Simulation summary

ωB97M-V//r2SCAN+rVV10 gives atomic N adsorbed on hydroxylated tetragonal SrTiO3(001), SrO-ended, with 3.3 OH that bridge two Sr and 3.3 lattice OH per nm² (0.83 adsorbates per nm²) (remark: not checked against measurements; the real surface's reconstruction is left out; the surface is metastable, as it has a lower form; a bond of the surface opens) an electronic adsorption energy ΔE_ads, exothermic negative of -1.53 eV and an E_ads (vs. ½ N2) of 3.48 eV.
rev-vdW-DF2//r2SCAN+rVV10 gives HBr on (2×2)-reconstructed InP(100) with one H per surface P dimer (associative (non-dissociative) adsorption at 0.72 nm⁻²) (remark: not checked against measurements; at best metastable, as a reacted form is lower in r2SCAN+rVV10) an electronic adsorption energy ΔE_ads, exothermic negative of -0.42 eV.